DFT results

Task: estimate the r2SCAN result for SrCa3Zn2N4 (Amm2).
Answer: lattice constant a 5.173 Å, lattice constant b 5.181 Å, lattice constant c 12.61 Å, density 3.877 g/cm³, mean distance to the nearest neighbour 2.070 Å and shortest distance from Sr to its first shell of neighbours 2.518 Å

Q: What does PBE give for Cd2MgSeTe2 (P3m1) (+2% biaxial strain in the (0001) plane)?
A: The lattice constant a is 4.650 Å, the lattice constant c is 10.93 Å, the density is 4.732 g/cm³, the mean distance to the nearest neighbour is 2.752 Å, the shortest distance from Mg to its first shell of neighbours is 2.588 Å and the longest distance from Mg to its first shell of neighbours is 2.831 Å.

Task: estimate the r2SCAN result for TiNb3C2N2 (P3m1) (+0.5% biaxial strain in the (0001) plane).
Answer: lattice constant a 3.012 Å, lattice constant c 22.56 Å, density 7.094 g/cm³, mean distance to the nearest neighbour 2.216 Å, shortest distance from N to its first shell of neighbours 2.218 Å and longest distance from N to its first shell of neighbours 2.298 Å

Q: What does PBEsol give for Ti3HfO8 (C2/m, No. 12) (-2% (100) biaxial strain)?
A: The lattice constant a is 9.505 Å, the lattice constant b is 5.908 Å, the lattice constant c is 4.560 Å, the density is 5.837 g/cm³, the mean distance to the nearest neighbour is 1.942 Å and the shortest distance from Ti to its first shell of neighbours is 1.923 Å.

Q: What does PBEsol give for PbSn3Ga4 (I-42m, No. 121) (pressurized to 1 GPa)?
A: The lattice constant a is 7.716 Å, the lattice constant c is 6.124 Å, the density is 7.672 g/cm³, the mean distance to the nearest neighbour is 2.812 Å, the shortest distance from Sn to its first shell of neighbours is 2.788 Å and the longest distance from Sn to its first shell of neighbours is 3.062 Å.

Q: What does PBE give for ZnMg3O4 (R-3m, No. 166) (-2% (0001) biaxial strain)?
A: The lattice constant a is 2.961 Å, the lattice constant c is 29.82 Å, the density is 4.450 g/cm³, the mean distance to the nearest neighbour is 2.104 Å, the shortest distance from O to its first shell of neighbours is 2.091 Å and the longest distance from O to its first shell of neighbours is 2.149 Å.

Q: What does PBE give for BiInCuZr (P4/nmm, No. 129) (+2% (001) biaxial strain)?
A: The lattice constant a is 4.256 Å, the lattice constant c is 9.604 Å, the density is 9.135 g/cm³, the mean distance to the nearest neighbour is 2.914 Å, the shortest distance from Bi to its first shell of neighbours is 2.790 Å and the longest distance from Bi to its first shell of neighbours is 3.069 Å.

Q: What does PBE give for Au2Pd2Pt3Ni (Fmm2, No. 42) (+0.75% (010) biaxial strain)?
A: The lattice constant a is 5.577 Å, the lattice constant b is 9.330 Å, the lattice constant c is 9.710 Å, the density is 16.44 g/cm³, the mean distance to the nearest neighbour is 2.754 Å and the shortest distance from Ni to its first shell of neighbours is 2.712 Å.

Q: What does PBE give for PdAuSn8 (C222) (at 8 GPa)?
A: The lattice constant a is 6.372 Å, the lattice constant b is 11.39 Å, the lattice constant c is 6.322 Å, the density is 9.066 g/cm³, the mean distance to the nearest neighbour is 2.766 Å and the shortest distance from Au to its first shell of neighbours is 2.810 Å.

Q: What does PBE+U give for V3FeO6F2 (Amm2, No. 38)?
A: The lattice constant a is 12.07 Å, the lattice constant b is 6.409 Å and the lattice constant c is 6.870 Å.

Q: What does PBE give for CuInO2 (P4mm) (at 3 GPa)?
A: The lattice constant a is 3.959 Å, the lattice constant c is 3.130 Å, the density is 7.120 g/cm³, the mean distance to the nearest neighbour is 2.068 Å, the shortest distance from Cu to its first shell of neighbours is 1.989 Å and the longest distance from Cu to its first shell of neighbours is 1.989 Å.

Task: estimate the rev-vdW-DF2 result for InPO3 (R3m, No. 160).
Answer: lattice constant a 5.511 Å, lattice constant c 6.799 Å, density 5.399 g/cm³, mean distance to the nearest neighbour 1.685 Å, shortest distance from P to its first shell of neighbours 1.543 Å and longest distance from P to its first shell of neighbours 1.543 Å